Simulation summary

crystal & symmetry & system & theory & remark & result \\
\hline
clean Si(001)-2×1 & - & reaction PH3(g) → PH2* + H* (dissociative adsorption) at neighbouring atoms of two dimers in one row (bare Ge and bare Ge), 2.36 nm² cell & transition-state theory on r2SCAN+rVV10 & this method missed its lab check on barriers; a state with two lone dangling bonds may have a lower, spin-polarized form; the adsorbed state is at another site & log10 k (s⁻¹) for barrier crossing from the adsorbed state, 400 °C 6.8; log10 k (s⁻¹) for barrier crossing from the adsorbed state, 600 °C 8.1; log10 k (s⁻¹) for barrier crossing from the adsorbed state, 800 °C 8.9; log10 k (s⁻¹) for barrier crossing from the adsorbed state, 1000 °C 9.5 \\
bare Co(0001) & - & surface Co atom (bonded to 9 Co, and to Cl and In of the adsorbate; 0.1 Å above the adsorbate-free surface's top heavy atom) beside reacted InCl3 (split into In (on Co) and 3 × Cl (on Co)), coverage 1.19 per nm² & PBEsol ΔSCF on r2SCAN+rVV10 geometries & its lab check passed, but had no case like this; its calibration, in a metal, may not carry over; other products may be lower; about the mean of a spin-split line & Co 2p3/2 BE (vs. E_F, one-point calibration to experiment) 778.14 eV \\
substitutional defect Si_S in an unsupported 1T-ZrS2 sheet one monolayer thick & - & - & dielectric-dependent range-separated hybrid r2SCAN & depends on the cell's size; one charge is never the lowest in HSE06 (negative U); a charge is only barely stable; such values missed their lab check & (0/-1) charge transition level above the VBM 2.20 eV; (0/-1) charge transition level below the CBM 0.66 eV; ε(0/-1) vs. vacuum -5.31 eV \\
amorphous GaZnO_x (Ga/Zn = 1/1) & - & Ga atom (bonded to 4 O at 1.82 to 1.87 Å), defect-free, quenched sample 8 & r2SCAN & such values missed their lab check; a learned potential made the glass & ⁷¹Ga quadrupole coupling constant (C_Q) 10.1 MHz; quadrupolar asymmetry 0.72 \\
dissociation of adsorbed Si3H8 into adsorbed SiH3SiHSiH3 and H on PF3-precovered Ni/Si-terminated NiSi(111) (2.6 PF3/nm²) & - & 1.16 nm² cell & r2SCAN+rVV10//rev-vdW-DF2 & the same calculation in rev-vdW-DF2 missed its lab check on clean surfaces' barriers; an adsorbed state may be short-lived & activation energy from the adsorbed reactant 0.12 eV \\
β-Si3N4(0001) surface with 6.0 NH2 and 6.0 NH groups per nm² & - & N atom (in C6H18N3Si; bonded to 2 C and Si; one of 3 alike) of the adsorbed product of the step N-H* + SiH(NMe2)3 → N-Si(NMe2)3* + H2, coverage 0.67 per nm² & r2SCAN ΔSCF on r2SCAN+rVV10 geometries & not checked against measurements; the product may have lower forms & chemical shift ΔE_b of the N 1s core level relative to N with 2 C and one Si as bonded neighbours in an isolated HSi(NMe2)3 molecule -1.20 eV; initial-state component of the N 1s chemical shift with respect to N with one Si and 2 C neighbours in tris(dimethylamino)silane vapour -0.32 eV; screening contribution to the N 1s binding-energy shift relative to N bonded to 2 C and Si in tris(dimethylamino)silane vapour -0.88 eV \\
OH* dissociation to H* and O* on the Si/Ti-terminated Ti5Si3(0001) surface & - & - & optB88-vdW//rev-vdW-DF2 & not checked against measurements; the program warned about an electronic state; an adsorbed atom has sunk below the surface & ΔE of reaction with adsorbates at infinite separation -2.53 eV \\
hydroxylated (-111) face of monoclinic-phase ZrO2 bearing 4.5 bridging OH groups per square nanometer & - & N atom (bonded to 3 C, and to Zr of the surface) of intact adsorbed NMe3, coverage 0.75 per nm² & r2SCAN on r2SCAN+rVV10 geometries & - & N Bader charge (ground state) -1.15 e; atoms-in-molecules (AIM) charge on N with the core vacancy present and its charge counted -1.15 e; screening electrons gained by the adsorbate with the core hole (Bader count, which overstates charge transfer) 0.14 \\
gas-phase formation of ScF3 and HCl from ScClF2 and HF by protonolysis & - & - & ωB97X-D3(BJ) & - & S(products) − S(reactants) at 298 K and 1 bar -6.9 J/(mol K); ZPE contribution to the enthalpy of reaction -4.9 kJ mol⁻¹ \\
ZrF4 (β polymorph), (100) surface & - & ligand transfer F* + Ga(CH3)3 → CH3* + GaF(CH3)2, which hands CH3 to a top Zr atom (originally bonded to 6 F), 1.54 nm² cell & HSE06-D3(BJ)//r2SCAN+rVV10 & not checked against measurements & most strongly bound state energy found, relative to the isolated reactants -1.04 eV; energy of the separated products relative to the most strongly bound state found 2.02 eV \\
zinc-blende indium monophosphide & F-43m & diffusion of indium-site zirconium via indium vacancies, path: the lowest for long-range travel, charge -2 & HSE06 & the same calculation in r2SCAN missed its lab check & lowest eigenvalue of the saddle-point elastic dipole tensor relative to the orientation-averaged ground state (positive for lattice expansion) -3.9 eV; intermediate principal component of the activation elastic dipole, saddle point minus orientation-averaged ground state (positive if it expands the crystal) 0.4 eV; maximum eigenvalue of the elastic dipole difference P_saddle − ⟨P_gs⟩, with ⟨ ⟩ the average over orientations (positive = expansive) 4.0 eV \\
the reaction CH* → C* + H* on Al-terminated γ-TiAl(110) precovered with 15.3 Al per nm² & - & 1.37 nm² cell & r2SCAN+rVV10//rev-vdW-DF2 & the same calculation in rev-vdW-DF2 missed its lab check on clean surfaces' barriers; the slab's lower magnetic state isn't used & activation energy from the adsorbed reactant 1.59 eV; reverse barrier height, E_b,rev, from products at infinite separation on the surface 1.89 eV; E_TS(covered) − E_TS(clean), both relative to the gas phase 0.79 eV \\
AlN(10-10) slab with a single H adsorbed on every top-layer N and a single NH2 on every top-layer Al & - & band of the symmetric N-H stretch of hydrogen-bonded NH2 bonded to Al and Hf (one mode per cell) at the reacting site after the step N-H* + N-Hf(NH2)3* → (N)2Hf(NH2)2* + NH3 (earlier: HfCl4 binds at N-H and loses Cl as HCl, then NH3 replaces the grafted group's Cl with NH2, releasing HCl (three times)), 0.9 nm² cell & rev-vdW-DF2 & not checked against measurements; the product may have lower forms & integrated IR absorption intensity per cell, polarised along the surface normal 0.1 km/mol \\
GaN, layered hexagonal, buckling suppressed by constraint, Lu dopant on 33.3% of cation sites & - & clamped to the wurtzite phase's (0001) plane at 0% biaxial strain, one quasi-random Ga32Lu16N48 cell & PBEsol & the same calculation in HSE06 missed its lab check & theoretical bandgap (counting any defect levels) 1.48 eV \\
interstitial O near the interface of amorphous HfO2 on monolayer MoS2 & - & 0.1 Å into the monolayer MoS2 from interface 2, bonded to 3 Hf at charge +2, bonded to 3 Hf at charge -2, Fermi level at the VBM of monolayer MoS2, against O2 molecules & HSE06+D3(BJ) & one site in one model; the defect moves or rebonds away from this site; its depth differs with its charge; not checked against measurements & ΔH_f (q = -2) 3.15 eV \\
HF* on Si-terminated PtSi(011) (b < a < c) at a preadsorbed F coverage of 5.7 nm⁻² & - & 1.58 nm² cell & optB88-vdW//rev-vdW-DF2 & the same calculation in rev-vdW-DF2 missed its lab check on clean surfaces; the surface itself rearranges; the layer rearranges into a lower form than its reference & E_ad (negative = bound) -0.33 eV; adsorption energy difference from the bare surface (positive if weaker) -0.08 eV \\
2H-tungsten(IV) sulfide & - & nitrogen incorporated on the sulfur sublattice neighboring tantalum incorporated on the tungsten sublattice (N(S)–Ta(W)), 2H polytype, at the measured lattice, charge -1, Cs symmetry & RPBE & - & average N–W bond length over 2 bonds to the defect N 2.019 angstrom \\
adsorbed N atom on the Si-terminated NbSi2(10-12) surface precovered with 3.9 Cl atoms/nm² & - & 1.53 nm² cell & r2SCAN+rVV10//rev-vdW-DF2 & the same calculation in rev-vdW-DF2 missed its lab check on clean surfaces & ΔE_f [NH3(g)/H2(g) reference] -0.49 eV \\
clean Ti(0001) surface & - & Cl atom (bonded to 3 Ti of the surface) of reacted SiMe3Cl (split into C3H7Si (on Ti), 2 × H (on Ti) and Cl (on Ti)), coverage 0.84 per nm² & r2SCAN+rVV10 & other products may be lower & shortest Cl–Ti bond length to the surface 2.49 angstrom; length of the longest bond from chlorine to surface titanium 2.54 angstrom; z − z(top heavy atom of the adsorbate-free surface) 1.9 angstrom \\
the aqueous cleavage of the Si-H bond of Si(SiH3)3-H (a cluster model of silicon) by OH⁻ & - & no further explicit waters, etchant at 1 mol/L, associative path & LC-ωPBE-D3(BJ)/SMD//B3LYP-D4 & this method missed its lab check; no saddle was found, so a constrained structure stands in for it; with so few waters the separated reactants lie too high, so the etchant seems too reactive & Gibbs free energy of the first transition state (Si-O bond formation) relative to the separated reactants at 25 °C 34.1 kJ mol⁻¹ \\
gas-phase ion-pair formation e⁻ + CoCp(CO)(NCMe) → Co(CO)(NCMe)⁺ + Cp⁻ + e⁻ & - & NCMe: acetonitrile & r2SCAN-D4//ωB97X-D3(BJ) & not checked against measurements; a ground state's spin is unsure & thermochemical reaction threshold ΔE(0 K) 7.33 eV \\
Si(110) covered with hydrogen except at the reacting site & - & band of the bend of H bonded to two Si (one mode per cell) at the reacting site after the step SiH2CH3* → SiH* + CH4(g) (at two bonded surface atoms (Si-SiH2CH3 and Si-H)), 1.3 nm² cell & PBEsol & not checked against measurements; the product may have lower forms & integrated IR absorption intensity per cell, polarised along the surface normal 1.6 km/mol \\
amorphous oxide with a metal composition of In:Ga:Zn = 5:1:3 & - & O atom (bonded to 2 In and 1 Ga at 1.87 to 2.13 Å), defect-free, quenched sample 5 & r2SCAN & such values missed their lab check; a learned potential made the glass & nuclear quadrupole coupling constant C_Q of ¹⁷O 4.71 MHz; quadrupolar asymmetry 0.36 \\
reaction of the F⁻ anion with SiH2(OH)–GeH3 (model compound for SiGe) that cleaves the Si–Ge linkage in water & - & 3 further explicit waters, etchant at 1 mol/L, associative path & ωB97M-V/SMD//B3LYP-D4 & this method missed its lab check; rough, as its top isn't a saddle; ωB97M-V's barriers for Ge and SiGe are far above those from measured etch rates & gas-phase electronic energy component of the Gibbs free energy of activation at 25 °C -111.7 kJ mol⁻¹; implicit-solvent correction to the activation free energy at 25 °C 74.9 kJ mol⁻¹; zero-point component ΔE_ZPE of the Gibbs activation energy at 25 °C 12.1 kJ mol⁻¹ \\
a-HfO2/a-In2O3 stack & - & O atom (bonded to 1 H at 0.97 Å and 2 In at 2.10 to 2.22 Å; bonded to the added H; 3.0 Å into the amorphous In2O3 from the interface) at Al on In's site with added H (charge +1; 3.5 Å into the amorphous In2O3 from the interface) in a stack & HSE06 & one small model of the interface; includes a wider rearrangement of the stack & net charge on O from ground-state IAO population analysis -0.77 e \\
a free-standing (110) film of 6 cation layers cut from rutile (P42/mnm) TiO2 & - & 2×1 cell, bare, doped with 2 Dy for Ti and 1 O vacancy per 38 Å² cell, dopants in the outermost cation layer & one-shot HSE06 on r2SCAN+rVV10 orbitals and geometries & not checked against measurements; includes a lasting rearrangement of the host; one-shot gaps come out too wide in this compound; the k-mesh can miss a band edge; 4f levels left out & EA (surface nearest the dopants) 3.89 eV; electron affinity (E_vac − E_C), far face 4.40 eV; theoretical bandgap (counting any surface states) 3.87 eV \\
amorphous HfO2 with 6.7 OH per nm², then modified (OH replaced by Cl: 3.3 per nm²) & - & recoil ejection of HfCl2 from the surface, kick along the outward normal to the group HfCl2 as a whole with ligands that it shared with its neighbours, which has 5 Hf-O and 2 Cl-Hf bonds to the surface and whose Hf lies 3.39 Å below the highest atom, 1.19 nm² cell at 0 K, one trajectory after a recoil of 19.18 eV, the departing fragment being the kicked atoms with any ligands that hung on them, less any that have broken away & r2SCAN molecular dynamics & may be off, as the trajectory didn't conserve energy well; a learned potential made the glass & F_restore on the departing fragment, t = 14.8 fs 8.59 eV/Å; F_restore on the departing fragment, t = 29.8 fs 7.76 eV/Å; F_restore on the departing fragment, t = 46.3 fs 5.02 eV/Å; F_restore on the departing fragment, t = 67.3 fs 1.93 eV/Å; F_restore on the departing fragment, t = 88.3 fs 1.74 eV/Å; F_restore on the departing fragment, t = 112.3 fs 4.69 eV/Å \\
Ga2O3 in the amorphous state & - & H atom (neighbours Ga at 1.66 Å (which has 4 O), Ga at 2.15 Å (4 O); nearest O at 2.47 and 2.52 Å) at an O vacancy holding one H (charge 0; as H on metal; the missing O was bonded to 3 Ga; nearest metals Ga at 2.0 Å, Ga at 2.1 Å, Ga at 2.1 Å, Ga at 3.0 Å and Ga at 3.2 Å) & r2SCAN & not checked against measurements; a learned potential made the glass; this form is never the stable one in HSE06 & one-third of the trace of the ¹H hyperfine tensor 4.0 MHz; A_min(¹H) (hyperfine principal value of smallest magnitude) 2.6 MHz; ¹H hyperfine coupling tensor principal component (intermediate in magnitude) 2.8 MHz; ¹H hyperfine coupling tensor principal component (largest in magnitude) 6.4 MHz \\
alpha-arsenic(III) selenide & - & cobalt interstitial (Co(i)) & DD-RSH-CAM & a lower state may be missing; less sure for a partly filled d or f shell; this method missed its lab check & (0/-1) charge transition level above the VBM 1.82 eV; (0/-1) charge transition level below the CBM 0.34 eV \\
Sn(C3H2O4)(OH)3(H2O)⁻ (aq) & - & distorted octahedral, singlet, ligand bound by 2 carboxyl O; ligand, in any protonation state: malonate & ωB97M-V/SMD//B3LYP-D4 with no outer waters & - & IAO-derived charge on the tin atom 1.95 e; net IAO partial charge on the bound malonate -1.39 e; mean IAO charge of the hydroxo ligands -0.58 e; q_IAO(H2O ligand) 0.17 e; IAO charge on the most positive H 0.438 e \\
Mo impurity at the Σ9 (114)[1-10] symmetric tilt grain boundary in face-centered cubic Rh & - & most stable site, one solute atom per 1.23 nm² & r2SCAN & - & minimum Mo-Rh distance from the solute 2.55 angstrom; net Bader charge of the Mo solute 1.08 e; site volume of the Mo solute from Voronoi tessellation 13.9 Å^3 \\
amorphous In-Ga oxide (In:Ga = 2:1) & - & O atom (bonded to 3 In and 1 Ga; 2.47 Å from the defect) at interstitial H (charge -1; as H on metal; nearest metals In at 1.8 Å, In at 2.0 Å, In at 2.1 Å, Ga at 3.2 Å and In at 3.5 Å) & r2SCAN & such values missed their lab check; a learned potential made the glass; usually not the lowest form at this charge & nuclear quadrupole coupling constant C_Q of ¹⁷O -1.58 MHz; quadrupolar asymmetry 0.88 \\